DFT results

When the reaction [C6H4N3]* + Ru(tmm)(CO)3 → [C6H4N3]Ru(tmm)(CO)2* + CO (Ru(tmm)(CO)3 = tricarbonyl(trimethylenemethane)ruthenium) at a full inhibitor layer of benzotriazole (bound by benzotriazole → C6H4N3* + ½ H2; 5.0 per nm²) on clean TiN (100) facet (1.78 nm² cell, gas at 10 Pa) is calculated with transition-state theory on optB88-vdW//r²SCAN+rVV10 (remark: not checked against measurements; from a constrained structure, not a true saddle; other bonds change too; the final products' energy is unknown; with estimated vibrations), the log10 of the net rate per site in s⁻¹ at 150 °C, ignoring competing reactions is -71.1, the log10 of the net rate per site in s⁻¹ at 250 °C, ignoring competing reactions is -58.0 and the log10 of the net rate per site in s⁻¹ at 350 °C, ignoring competing reactions is -49.0.
When the band of the symmetric Si-H stretch of SiH3 bonded to Ge (one mode per cell) at the reacting site after the step SiH4(g) → SiH3* + H* (at the two atoms of one dimer (bare Si and bare Ge)) on otherwise H-covered Si(001)-2×1 (2.4 nm² cell) is calculated with rev-vdW-DF2 (remark: the product may have lower forms), the harmonic vibrational wavenumber ν̃ is 2128 cm⁻¹.
We ran r²SCAN+rVV10 on an O atom (bonded to Mo) of intact adsorbed MoOCl4 on pristine Cu(111) (coverage 1.14 per nm²) (remark: at best metastable, as a reacted form is lower) and found that its bond distance R(O–Mo) is 1.65 angstrom and its height relative to the topmost heavy atom of the surface before adsorption is 4.5 angstrom.
When the reaction IrO* → Ir* + O* on Ir(111) precovered with 7.8 O per nm² (1.03 nm² cell) is calculated with rev-vdW-DF2, the Ir–O distance in the transition state, breaking bond is 2.56 angstrom, the magnitude of the imaginary frequency at the transition state in the rigid-slab approximation is 189 cm⁻¹, the net atomic Bader charges summed over the adsorbate in the transition state is -0.61 e and the ZPE(TS) − ZPE(reactant state) is -0.02 eV.